Computed values

Q: What does HSE06 on r2SCAN geometries give for the nearest metal to an H on metal at an O vacancy holding two H (charge 0) in amorphous InGaZnO4 (remark: such values missed their lab check; a learned potential made the glass; some sites aren't minima in HSE06; some sites include a lasting rearrangement of the glass)?
A: The zinc-67 quadrupolar coupling magnitude C_Q averaged across 14 sites where the atom is zinc is 18.6 MHz, the smallest magnitude of C_Q = e²qQ/h for ⁶⁷Zn among 14 sites where the species is Zn is 11.2 MHz, the highest absolute value of C_Q(⁶⁷Zn) across 14 Zn-occupied sites is 34.3 MHz, the 1σ dispersion in the magnitude of C_Q (e²qQ/h) for ⁶⁷Zn over 14 zinc sites is 7.0 MHz, the size of the quadrupole coupling C_Q of ⁶⁷Zn (mean over the 8 sites where it's bonded to 3 O and 1 H) is 19.6 MHz and the size of the quadrupole coupling C_Q of ⁶⁷Zn (mean over the 3 sites where it's bonded to 4 O and 1 H) is 14.5 MHz.